| Crystal | Space group | Case | Method | Remark | Binding energy (positive if they attract) [eV] |
|---|---|---|---|---|---|
| ruthenium metal | #194 | Ti-F complex (substitutional Ti and off-center substitutional F on two Ru sites), 96-site supercell, pair separation 1.95 Å, lattice-site separation 2.71 Å, 4 common host neighbors, F coordinated by 4 Ru | PBEsol on rescaled r2SCAN geometries | the same calculation in r2SCAN missed its lab check on indium's pairs in Cu and Ag; may include binding to the vacancy beside F; the interaction reaches far, so further shells and periodic images may matter | 0.740 |
| cubic molybdenum (Mo) | #229 | pair of substitutional Cu and S atoms on the Mo sublattice, 108-site supercell, 2.36 Å apart, on lattice sites 2.73 Å apart, sharing no host neighbours | DFT-r2SCAN | this method missed its lab check on indium's pairs in Cu and Ag; may not be converged with the k-mesh | 0.062 |